First-principles data

1. ZrSnAs2I2 (space group P2/m), +3% biaxial strain in the (100) plane: PBE+D3(BJ) density of states within about 0.2 eV of the Fermi level 0.620 states/eV per atom, mean in-plane stress, positive in tension 0.696 GPa